[rev-vdW-DF2] pristine (111) facet of Ni, ordered monolayer of the thiol C10H5F17S (R-SH → RS* + ½ H2, R = 1H,1H,2H,2H-perfluorodecyl), areal density 3.21 nm⁻², 1-molecule supercell (remark: this kind of calculation missed its lab check; such changes were mostly too negative): overlayer-induced change in work function ΔW = -0.05 eV